tetragonal Ru2RhNi2Al5 (P4mm, No. 99)
functional: HSE06
remark: doubtful: it includes the strain energy of another functional's geometry
formation energy: -0.92 eV/atom